Computed values

* initially bare α-quartz SiO2(0001), closed by siloxane bridges, after replacing 0.7 O per nm² by S, 1.44 nm² cell: r2SCAN+rVV10 (remark: from a provisional projection) mean S-Si ICOHP (added S bonded to 2 Si) -7.64 eV, mean S-Si bond order ICOBI (added S bonded to 2 Si) 0.94
* monoclinic ZrO2 [No. 14], complex of a niobium substitutional on zirconium and interstitial fluorine, charge -2, spin 1, about C1 symmetry, nucleus: O with 2 Zr at 2.04 to 2.10 Å, 1 Nb at 2.18 Å and 1 F at 2.30 Å, 2.18 Å from the atom with the most spin: r2SCAN on HSE06 geometries quadrupole coupling eQVzz/h of ¹⁷O 2.67 MHz, net spin on the atom (in its Voronoi cell) 0.043 electrons
* Zn diffusion along the coincidence interface of Cu(001) with TiN(001), 13:9 coincidence cell, rotation angle 33.7°, TiN strained by 1.5% and 1.5%: RPBE (remark: the same calculation in r2SCAN missed its lab check; an idealized interface) activation energy including any defect formation (along [110]) 0.85 eV, activation energy including any defect formation (along [-110]) 0.85 eV, activation energy in the easiest direction minus the bulk's -0.79 eV, activation energy in the easiest direction minus the bulk's, plus the segregation energy -0.90 eV
* Si–N bond cleavage in the silicon nitride cluster model SiH(OH)2-NHSiH3 by two HF molecules in aqueous solution, 3 extra explicit H2O, [preassociated etchant] = 1 M, associative mechanism: ωB97M-V/SMD//B3LYP-D4 (remark: this method missed its lab check; in ωB97M-V/SMD it lies below a neighboring minimum, so is no barrier from that side) Gibbs energy of the second transition state relative to the separated reactants (Si-N breaks, 25 °C) -14.8 kJ/mol
* β-Ga2O3 [No. 12], complex of a zinc substitutional on gallium and interstitial lithium, charge +2, spin 1, on the Ga site with 4 O at a mean 1.84 Å, about Cs symmetry: r2SCAN on HSE06 geometries net spin on all the Ga atoms -0.04 electrons, net spin on all the Li atoms 0.00 electrons, net spin on all the O atoms 2.04 electrons, net spin on all the Zn atoms 0.00 electrons
* initially bare ZrN(100), after adsorbing 19.1 O per nm², reaction H2O(g) → O(surface) + H2(g), 0.84 nm² cell: rev-vdW-DF2//r2SCAN+rVV10 (remark: not checked against measurements; a rebuilt layer, which a real surface needn't reach; the slab may be too thin) mean reaction energy (from zero up to this coverage) -0.98 eV
* OH⁻ attack on a Si(OH)F2-OSiH3 cluster representing SiO2 with Si–O bond rupture in aqueous medium, 2 added explicit waters, c(etchant) = 1 mol/L, along the associative path: DLPNO-CCSD(T)/CBS//B3LYP-D4 plus ωB97M-V/SMD solvation (remark: this method missed its lab check) Gibbs energy barrier at 25 °C (largest rise from the reactants or any minimum reached first) 59.0 kJ/mol, log10 of the Eyring rate per bond in s⁻¹ (25 °C, 1 mol/L of etchant) 2.5
* AlN, yttrium substitutional on aluminum, net magnetization 1 μB (q = +1), 0 μB (q = 0): HSE06 (remark: such energies were too low in their lab check) vertical emission energy if radiative (electron capture at charge +1) 4.69 eV, vertical photoionization energy (hole release from charge +1) 0.90 eV